DFT results

hexagonal GaN, (10$\bar{1}$0) slab, 8.3 Å slab by vdW-DF-cx -> ionization potential (IP) 5.66 eV [expt.: GaN (P63mc): ionisation energy = 7.5 eV (p-type; sum of electron affinity and band gap)]
ordered PbS$_{0.5}$Se$_{0.5}$ (P4/nmm, no. 129), (100) slab, 4.3 Å slab by DFT-PBEsol -> ionization potential (IP) 4.84 eV
MoO3-II (P21/m), sheet, 2 layers by HSE06@PBE -> ionization potential (IP) 9.58 eV [expt.: MoO3 (Pnma): ionisation energy = 9.5 eV]
O$_2$Zr (C2/m, no. 12), (100) slab, 6.3 Å slab by DFT-PBEsol -> ionization potential (IP) 7.56 eV
Ga2SeS (P-3m1), sheet, 1 layer by PBE+D3(BJ) (remark: doubtful) -> ionization potential (IP) 6.15 eV
ordered In$_{0.75}$Ga$_{0.25}$S, nanosheet by MS2 (remark: doubtful) -> ionization potential (IP) 6.60 eV
PbSSeSn (R3m, no. 160), (11$\bar{2}$0) slab, 8.5 Å slab by DFT (LDA) -> ionization potential (IP) 4.68 eV
AlAs$_2$In$_2$P (Imm2, no. 44), (010) slab, 18.7 Å slab by DFT-PBEsol -> ionization potential (IP) 4.99 eV
AlCdInO$_4$ (R3m, no. 160), (11$\bar{2}$0) slab, 8.4 Å slab by PBEsol+D3(BJ) -> ionization potential (IP) 5.79 eV
beta-AlGaO$_3$, (100) slab, 17.7 Å slab by DFT-PBE -> ionization potential (IP) 6.82 eV
BiSb3Se6, Ti substituting for Sb (site 1 of 3) in a sheet, 1 in 6 by DFT-r2SCAN (remark: doubtful) -> ionization potential (IP) 5.06 eV
β-cristobalite O$_2$Si (I$\bar{4}$2d, no. 122), (110) slab, 8.8 Å slab by HSEsol -> ionization potential (IP) 9.44 eV [expt.: O2Si (amorphous): ionisation energy = 9.4 eV]
As$_2$SnZn (P3m1, no. 156), (11$\bar{2}$0) slab, 4.2 Å slab by DFT-PBE -> ionization potential (IP) 5.33 eV
K3P (P63/mmc), (0001) surface, 10.1 Å film by PBE+D3 -> ionization potential (IP) 2.11 eV
Al$_2$As$_4$Ga$_3$Sb (Imm2, no. 44), (010) slab, 4.1 Å slab by DFT-r2SCAN -> ionization potential (IP) 5.18 eV
rock-salt FRb, (001) slab, 11.5 Å slab by DFT-PBEsol -> ionization potential (IP) 5.39 eV